Calculated properties

We ran RPA@r2SCAN on WAlGe (space group I4mm) and found that its ΔE_mix vs. I4/mmm WGe2 and I4/mmm WAl2 is -102.4 meV per atom.